Simulation summary

r²SCAN+rVV10 predicts that titanium-doped Hf0.5Zr0.5O2, monoclinic P21/c polymorph, 18.8% cation-site doping (stress-free, one quasi-random Hf13Zr13Ti6O64 cell) has a Ti effective coordination number of 5.7, an average bond length lav of Ti of 1.998 Å, a Hf effective coordination number of 6.7, an average bond length lav of Hf of 2.121 Å, a Zr effective coordination number of 6.7 and an average bond length lav of Zr of 2.131 Å.
r²SCAN+rVV10 gives Ti-doped tetragonal Hf0.5Zr0.5O2 (P42/nmc) with 6.25% of the cation sites substituted (clamped to the polar phase's (111) plane at 0% biaxial strain, in its own lowest orientation, one quasi-random Hf15Zr15Ti2O64 cell) (remark: the tetragonal cell is distorted, and is tetragonal only on average) a Ti effective coordination number of 4.5, an average bond length lav of Ti of 1.901 Å, a Hf effective coordination number of 6.3, an average bond length lav of Hf of 2.119 Å, a Zr effective coordination number of 6.7 and an average bond length lav of Zr of 2.151 Å.
r²SCAN+rVV10 gives rutile TiO2 with 2 Al for Ti and 1 O vacancy in 16 formula units (lowest arrangement found, (110) film strained 50% of the way to the lattice of SnO2, space group Cm) (remark: not checked against measurements; the rutile cell can't hold a distortion that may lower it; for one orientation of the dopants) an effective coordination number (ECoN) of Ti of 5.2, a maximum Ti displacement from the ideal position of 0.40 Å and a maximum O displacement from the ideal position of 0.19 Å.
r²SCAN+rVV10 gives the Ruddlesden-Popper form of Sr3Ti2O7 ((001) film clamped to the lattice of SrMoO3, space group Fmm2) (remark: not checked against measurements; functionals give different space groups) an effective coordination number (ECoN) of Ti of 5.8, a maximum Ti displacement from the ideal position of 0.10 Å and a maximum O displacement from the ideal position of 0.05 Å.